First-principles data

We ran r²SCAN+rVV10 on VTe3 (Cmcm) and found that its ΔHf is -0.2 eV/atom.